Calculated properties

LaF3 surface with (0001) orientation, reaction La* + en(g) → La(en)* (en = ethylenediamine) at a top La atom (originally bonded to 9 F), 1.33 nm² cell / r²SCAN+rVV10 (remark: not checked against measurements) / reaction energy of the ligand's uptake -1.64 eV
atomistic model 2 of SiO2 on the basal planes of 4H-SiC, C atom (bonded to 4 Si at 1.74 to 1.84 Å; 2.2 Å from the defect's centre; 1.8 Å into the 4H-SiC from the interface at the Si face (0001) of 4H-SiC) at a C dangling bond (backed by three Si, a C adatom over a second-layer C) (charge 0; spin moment 1 μB; 0.4 Å into the amorphous SiO2 from the interface at the Si face (0001) of 4H-SiC) in a stack / r²SCAN ΔSCF on HSE06 geometries (remark: atoms' shifts narrowly missed their lab check; one small model of the interface; the mean of any spin-split line) / core-level C 1s binding-energy shift (relative to the same atom without the defect) 0.27 eV
CH3CH2CH2 adsorbed on Co/Si-terminated CoSi(100) / r²SCAN+rVV10//rev-vdW-DF2 (remark: the same calculation in rev-vdW-DF2 missed its lab check; the slab's lower magnetic state isn't used) / formation energy (against CH4(g) and H2(g)) 1.22 eV
(101) surface of α-cristobalite SiO2 with a single-silanol density of 4.9 nm⁻², C atom (in a molecule with no bond to the surface; bonded to 2 O and C) of intact adsorbed acetic acid, coverage 0.61 per nm² / r²SCAN on r²SCAN+rVV10 geometries / Bader charge of C (ground state) 1.61 e
outward diffusion of F at the Al/Rh-terminated RhAl(110) surface, 1.3 F atoms/nm², from its most stable site 2.15 to 4.3 Å deep to that on the surface / BEEF-vdW on rescaled rev-vdW-DF2 geometries (remark: not checked against measurements) / overall barrier (without zero-point energy) 0.38 eV
SiCl3F* → SiCl3* + F* step on the Ni-terminated δ-Ni2Si(100) slab (axes b < a < c) / optB88-vdW//rev-vdW-DF2 (remark: not checked against measurements) / reaction energy (each species adsorbed separately) -0.26 eV
AlCpI2 adsorbed on Al-terminated γ-TiAl(110) / rev-vdW-DF2 (remark: some starts fell apart, so it may be short-lived) / shortest bond from adsorbate Al to surface Ti 2.68 Å / shortest bond from adsorbate Al to surface Al 2.75 Å / shortest bond from adsorbate C to surface Al 2.52 Å / shortest bond from adsorbate I to surface Al 2.86 Å / longest C-C bond length within the adsorbate 1.46 Å / Al-C bond length within the adsorbate 2.24 Å
zinc-blende CuCl (F-43m) / RPBE//rev-vdW-DF2 (remark: not checked against measurements; has imaginary modes) / harmonic enthalpy of formation at 298 K (from solid Cu and Cl2 gas at 1 bar) -0.327 eV/atom
diamond cubic Si (Fd-3m), interstitial Fe next to interstitial H, net spin 2 μB at charge +1 and 3 μB at charge 0, in a metastable form at charge 0 / DD-r²SCAN (remark: such values missed their lab check) / relaxation energy (charge +1, from the geometry of charge 0) 0.55 eV
amorphous HfO2 film surface with an areal OH density of 6.7/nm², reaction [C4H9S]* + Hf(MeCp)2Me2 → Me* + [C4H9S]Hf(MeCp)2Me (Hf(MeCp)2Me2 = dimethylbis(methylcyclopentadienyl)hafnium) at a full inhibitor layer of butanethiol (bound by BuSH + OH* → C4H9S* + H2O; 3.3 per nm²), 1.19 nm² cell / r²SCAN+rVV10 (remark: not checked against measurements; an unconfirmed saddle; one patch of a glass that a learned potential made) / transition-state energy (relative to the separated reactants) 0.58 eV / activation barrier (from the adsorbed state) 1.39 eV
hydroxylated m-ZrO2(-111) surface (4.5 bridging OH/nm²), reaction butanal → butanal* (bound by its C and its O), 1.33 nm² cell, gas at 10 Pa / transition-state theory on HSE06-D3(BJ)//r²SCAN+rVV10 (remark: r2SCAN+rVV10 missed its lab check on sticking probabilities; includes a rearrangement of the surface; the product can fall back, so it assumes a further step that takes 1 s; with estimated vibrations) / log10 of the net rate per site in s⁻¹, ignoring competing reactions (150 °C) -1.8 / log10 of the net rate per site in s⁻¹, ignoring competing reactions (250 °C) -4.1 / log10 of the net rate per site in s⁻¹, ignoring competing reactions (350 °C) -5.8 / log10 of the net rate per site in s⁻¹, ignoring competing reactions (450 °C) -7.0
surface reaction NH3_ads → NH2_ads + H_ads on Mo(110) with 1.8 × 10¹⁴ cm⁻² of preadsorbed CH2CHCH2, 1.12 nm² cell / harmonic transition-state theory on RPBE//rev-vdW-DF2 / log10 of the forward rate constant in s⁻¹ (200 °C) 5.9 / log10 of the forward rate constant in s⁻¹ (300 °C) 7.1 / log10 of the forward rate constant in s⁻¹ (400 °C) 7.8 / log10 of the backward rate constant in s⁻¹ (300 °C, per site at unit coverages) -0.7
IGZO (InGaZnO4) (P2/m, monoclinic), substitutional technetium impurity at the gallium site, ordered-cation model, N↑ − N↓ equivalent to 2 μB at q = +2 and 3 μB at q = +1 / r2SCAN meta-GGA (remark: such energies were too low in their lab check) / vertical photoionization energy (electron release from charge +1) 1.64 eV / vertical emission energy if radiative (hole capture at charge +1) 0.15 eV
one Ru atom on free-standing monolayer h-BN with a single B vacancy whose 3 rim atoms are replaced by O, where it lands, in a periodic sheet of 71 atoms / r²SCAN+rVV10 / highest filled level relative to the vacuum (on the atom's side) -3.92 eV / lowest empty level relative to the vacuum (on the atom's side) -2.69 eV
gas-phase reaction WCl5(SMe2) → WCl5 + Me2S / a collision-limit estimate on CCSD(T)//PBE0-D3(BJ) (remark: not checked against measurements; spin-orbit coupling is treated only roughly) / log10 of an upper bound on the high-pressure rate constant in s⁻¹ (200 °C) 8.1 / log10 of an upper bound on the high-pressure rate constant in s⁻¹ (300 °C) 9.8 / log10 of an upper bound on the high-pressure rate constant in s⁻¹ (400 °C) 11.0
a-InGaZnO (In:Ga:Zn = 2:1:2), O atom (neighbours Zn at 1.93 Å (which has 4 O), In at 2.09 Å (5 O), In at 2.14 Å (6 O); 2.01 Å from the defect) at an O vacancy (charge +2; the missing O was bonded to 2 In and 2 Zn; nearest metals Zn at 1.8 Å, In at 2.3 Å, Zn at 2.9 Å, In at 2.9 Å and Zn at 3.2 Å) / LAK with a full core hole on r²SCAN geometries (remark: such values missed their lab check; a learned potential made the glass) / shift of the onset of the O K-edge absorption (relative to the same atom without the defect) -0.02 eV / shift of the centroid of the O K-edge absorption (relative to the same atom without the defect) -0.20 eV